Q: What does r2SCAN+rVV10 and r2SCAN give for orthorhombic ZrSnTe₄ [Cmc2₁]?
A: The C44 is 12.8 GPa, the C55 is 18.9 GPa and the C66 is 14.9 GPa.

Task: estimate the DFT (r2SCAN) result for CaB4O7 [Pmn21].
Answer: C11 287 GPa, C12 59.9 GPa, C13 44.6 GPa, C22 340 GPa, C23 43.4 GPa and C33 385 GPa

Task: estimate the DFT (r2SCAN) result for monoclinic Cu₂CdSiTeSe₃ [Cm].
Answer: C46 -0.8 GPa

Q: What does DFT (r2SCAN) give for chalcopyrite CdSiAs2 [I-42d]?
A: The C11 is 105 GPa, the C12 is 49.7 GPa, the C13 is 55.1 GPa, the C33 is 88.7 GPa, the C44 is 47.6 GPa and the C66 is 43.5 GPa.

Task: estimate the DFT (r2SCAN) result for orthorhombic Cu₂SiS₃ [Imm2].
Answer: C11 138 GPa, C12 45.3 GPa, C13 76.3 GPa, C22 158 GPa, C23 70.6 GPa and C33 122 GPa

Task: estimate the r2SCAN+rVV10 and r2SCAN result for rhombohedral Cd₅Te₄S [R3m].
Answer: C11 67.2 GPa, C12 35.1 GPa, C13 32.1 GPa, C33 73.5 GPa, C44 11.7 GPa and C14 -5.7 GPa

Q: What does DFT (r2SCAN) give for monoclinic Be₂Si₂As₃P [C2]?
A: The C11 is 177 GPa, the C12 is 53.8 GPa, the C13 is 35.0 GPa, the C22 is 153 GPa, the C23 is 54.4 GPa and the C33 is 174 GPa.

Task: estimate the r2SCAN and HSE06 result for trigonal Y₆FeSi₂S₁₄ [P3].
Answer: C15 1.0 GPa